DFT results

Within PBEsol on HSE06 geometries, a defect pair of interstitial fluorine and a boron dopant on a carbon site in 4H-SiC in P6_3mc (4H polytype, charge +1, spin 1/2, on the quasi-cubic site of C, about Cs symmetry, nucleus: Si with 1 F at 1.68 Å and 3 C at 1.82 to 1.84 Å, 2.96 Å from the atom with the most spin) (remark: the isotropic part lacks core polarization) is found to have a ²⁹Si Fermi contact term of -7.22 MHz and an axial component b of the ²⁹Si hyperfine tensor (A∥ = a + 2b) of -1.25 MHz.
Within PBEsol on HSE06 geometries, a defect pair of interstitial chromium and a substitutional aluminum dopant in diamond cubic Si (charge +1, spin 2, about Cs symmetry, nucleus: Si with 3 Si at 2.35 to 2.37 Å, 1 Al at 2.55 Å and 1 Cr at 2.65 Å, 2.65 Å from the atom with the most spin, mean of 2 alike) (remark: the isotropic part lacks core polarization) is found to have a ²⁹Si Fermi contact term of 4.63 MHz and an axial component b of the ²⁹Si hyperfine tensor (A∥ = a + 2b) of 1.97 MHz.
Within hybrid DFT (HSE06), a defect pair of a carbon dopant on a nitrogen site and an aluminum dopant on a silicon site in beta-Si3N4 (charge +1, spin 1/2, on the N site with 3 Si at a mean 1.73 Å, about C1 symmetry, nucleus: Si with 3 N at 1.71 to 1.73 Å and 1 C at 1.93 Å, 1.93 Å from the atom with the most spin, the lower in isotropic coupling's size of 2 such) (remark: the isotropic part lacks core polarization) is found to have a ²⁹Si Fermi contact term of 7.36 MHz and an axial component b of the ²⁹Si hyperfine tensor (A∥ = a + 2b) of -2.40 MHz.